Computed values

Calculations on Ru-on-Ru(10-15) thermal ALD with the Ru(acac)2(CO)2 half-cycle followed by the O3 half-cycle (doses: 10 Pa for 2 s then 100 Pa for 10 s, with 5 s purges, acac: acetylacetonate) with a mean-field microkinetic model on optB88-vdW//rev-vdW-DF2 (worse than guessing on published processes) (remark: this model missed its lab check; every site acts as a step edge in the model; the precursor already loosens a ligand as it lands; the model has no sink for the precursor's carbon, so any that stays limits growth; saturation is unsure, as dense layers rebuild the surface; no growth of Ru, with solid RuO2 favoured; that may be false, as this functional puts deposition too far uphill) yield a net growth per cycle of ruthenium at a deposition temperature of 100 °C of 0.00 atoms/nm² and a net growth per cycle of ruthenium at a deposition temperature of 200 °C of 0.00 atoms/nm².